First-principles data

crystal & symmetry & case & method & CBM depth below vacuum [eV] & expt. \\
\hline
rock-salt lead(II) selenide & Fm-3m & (0 0 1) surface plane, 6.2 Å thick film & DFT (r2SCAN) & 2.91 & PbSe (Fm-3m): electron affinity = 4.2 eV \\